First-principles data

formula & space group & system & method & remark & effective mass of electrons [mₑ] \\
\hline
pyrochlore scandium pyrosilicate & Fd3̄m, #227 & - & GGA-PBEsol & - & 1.71 \\
Sr₂TeI₂ & R3̄m, #166 & - & SCAN+rVV10 & - & 0.62 \\
B₄SbAsP₂ & Pm, #6 & applied [010]–[001] shear of +4.5% & TASK & - & 0.29 \\
Sr2Ca2AsBiO & I4mm & +3% biaxial strain in the (110) plane & r²SCAN & - & 0.25 \\
Al₄Se₄TeS & Pmm2, #25 & (100) biaxial strain, ε∥ = +3%, ε⊥ = 0 & r²SCAN & - & 0.27 \\
Pb2SnS3 & Amm2 & -1.5% uniaxial strain along [001] & r2SCAN+rVV10 & - & 0.25 \\
SnSi5C6 & R3 & - & GGA-PBEsol & - & 0.38 \\
Sr₃HfSnO₇ & I4mm, #107 & - & GGA-PBEsol & - & 0.43 \\
Ba4PBiS & I4mm & - & HSE & - & 0.16 \\
Mg2CdS2Te & Cmc21 & +4.5% biaxial strain in the (001) plane, other dimensions held & GGA-PBEsol & - & 0.18 \\
gadolinium(III) arsenate (GdAsO₄) & I4₁/a, #88 & at the lattice parameters of GdTaO₄ & r²SCAN & - & 1.40 \\
C₅H₃At₂N & Fmm2, #42 & - & rVV10 & - & 0.82 \\
GaSc2N3 & Amm2 & - & r²SCAN & - & 0.31 \\
Y2Si2O7 & P21/m & - & r²SCAN & - & 0.49 \\
CSe2 & Pbcn & at 6 GPa & EV93 & doubtful & 0.62 \\
Ga₄Al₃As₇ & R3, #146 & - & LAK & doubtful: the result may owe much to the strain of another method's geometry & 0.11 \\